We ran r2SCAN shifted to the HSE06 gap on trigonal BaH8Na2Pt (No. 164) and found that its RI (long-wavelength limit) is 1.86, its ε∞ is 3.47, its optical constant n at 589 nm is 1.93, its long-wavelength birefringence is 0.019, its Δn at 589 nm is 0.011 and its direct-transition absorption onset at α = 1 × 10⁴ cm⁻¹ is 3.24 eV.
When monoclinic C4H7CuNO5 (No. 14) is calculated with HSE06 hybrid DFT, the maximum magnitude of the atomic-sphere moment μ(Cu) is 0.75 Bohr magnetons.